[GGA-PBEsol] GaAl₂Sb₃ (gallium aluminum antimonide) in P3m1, no. 156, phosphorus substituting for antimony (P_Sb) (next to 1 Al and 3 Ga), site fraction 1/12: substitution energy E_sub = -0.21 eV
[r2SCAN+D3(BJ)] WMo3Te8 in Pm, Se substituting for Te (site 1 of 8), 1 in 16: substitution energy E_sub = -0.64 eV
[SevenNet-l3i5 (machine-learned potential)] rhombohedral perovskite lanthanum aluminate, hafnium substituting for lanthanum (Hf_La), site fraction 1/8: substitution energy E_sub = 2.74 eV
[GGA-PBEsol] Ge7Si5 in R3, Al substituting for Si (site 1 of 5), 1 in 10: substitution energy E_sub = 0.49 eV
[r²SCAN] Ti₃Ta₂Si₃ (titanium tantalum silicide) in Ama2, no. 40, arsenic substituting for silicon (As_Si) (site 3 of 3), site fraction 1/12: substitution energy E_sub = 0.01 eV
[PBE+D3(BJ)] 1T-hafnium diselenide, chlorine substituting for selenium (Cl_Se), site fraction 1/18: substitution energy E_sub = -0.61 eV
[PET-OMat-S (machine-learned potential)] TiTaSi₄ (titanium tantalum silicide) in F222, no. 22, niobium substituting for titanium (Nb_Ti), site fraction 1/6: substitution energy E_sub = 0.00 eV
[GGA-PBE] CdIn₂O₄ (cadmium indate) in I4₁/amd, no. 141, antimony substituting for cadmium (Sb_Cd), site fraction 1/4 (remark: doubtful: it includes the strain energy of another functional's geometry): substitution energy E_sub = 1.31 eV
[r²SCAN] ThCu₂Si₂ (thorium copper silicide) in I4/mmm, no. 139, lanthanum substituting for thorium (La_Th), site fraction 1/5: substitution energy E_sub = -0.18 eV
[PET-OMAD-S (machine-learned potential)] InGaNAs in I212121, Al substituting for In, 1 in 8: substitution energy E_sub = -1.16 eV
[MACE-MPA-0 (machine-learned potential)] HfGeO₄ (hafnium germanate) in Cmmm, no. 65, antimony substituting for germanium (Sb_Ge), (010) biaxial strain ε_∥ = -0.8% (ordered-cell indexing), 1 of 4 sublattice sites: substitution energy E_sub = 1.18 eV
[GGA-PBEsol] Si2CGe in Pmn21, Al substituting for Si (4-fold site), 1 in 16: substitution energy E_sub = -0.95 eV
[MACE-MPA-0 (machine-learned potential)] In₂PO₅ in P-1, no. 2, nitrogen substituting for oxygen (N_O) (site 1 of 5), site fraction 1/20: substitution energy E_sub = 3.82 eV
[r²SCAN] HfTi₂CN₂ in P3m1, no. 156, niobium substituting for hafnium (Nb_Hf), site fraction 1/4: substitution energy E_sub = 1.15 eV
[MACE-MPA-0 (machine-learned potential)] Ga₄In₂P₃Sb₃ in Pmm2, no. 25, cadmium substituting for indium (Cd_In), site fraction 1/4: substitution energy E_sub = 0.17 eV
[GGA-PBE] SiC (silicon carbide) in Pmm2, no. 25, nitrogen substituting for carbon (N_C) (next to 4 C), +2.4% biaxial strain in the (010) plane, 1/16 doping: substitution energy E_sub = 1.80 eV